DFT results

- tetragonal GaNaO₂ (I4̄2d), under biaxial strain of -1% in the (100) plane: RS-DDH computed smallest direct gap 5.998 eV
- Ta4Hf3NbC4 (P1): DFT (PBEsol) volume 14.4 Å³/atom
- chalcopyrite AlCuS₂, +3% axial strain along [001] at fixed cross-section: DFT (r2SCAN) lowest optical phonon at the zone centre (negative if imaginary) 83.06 cm⁻¹, mean electronic relative permittivity 5.979, long-wavelength refractive index (mean over directions) 2.445, birefringence (extraordinary less ordinary index) 0.009; vs measured: unstrained AlCuS2 (chalcopyrite, I-42d): refractive index 2.4
- monoclinic N₃PSr₄ (Cm): r2SCAN+SOC density of states within about 0.4 eV of the Fermi level 0.522 states/eV per atom
- D022 Pt₃V (I4/mmm), +0.75% [110] uniaxial strain: DFT (r2SCAN) (remark: without LO-TO splitting) top optical phonon 192 cm-1
- SrPt2Cd3 (P6/mmm): DFT (r2SCAN) lowest optical phonon at the zone centre (negative if imaginary) 56.17 cm⁻¹
- FeNi4 (Immm), +3% biaxial strain in the (100) plane, other dimensions held: DFT (r2SCAN) mean distance to the nearest neighbour 2.477 Å, shortest distance from Ni to its first shell of neighbours 2.477 Å, longest distance from Ni to its first shell of neighbours 2.603 Å
- LiAgB2S4 (I-4): optB86b-vdW volume 15.4 Å³/atom